Calculated properties

Task: estimate the LDA result for a nanosheet of InGaSe₂ (remark: doubtful).
Answer: conduction band minimum below the vacuum level 4.59 eV